[SevenNet-l3i5 (machine-learned potential)] RuCoCu4Al6 (space group P2/m): energy of formation = -0.3 eV/atom